Simulation summary

Li2SnSe3·7H2O (P-1), Sn-119 Moessbauer spectrometry; r2SCAN+rVV10; isomer shift (IS) at the Sn site relative to CaSnO3 or SnO2 1.57 mm/s; nuclear quadrupole splitting of Sn 1.15 mm/s; electric field gradient (EFG) Vzz at tin nuclei -12.9 ×10²¹ V/m²; asymmetry parameter of the electric field gradient at Sn 0.70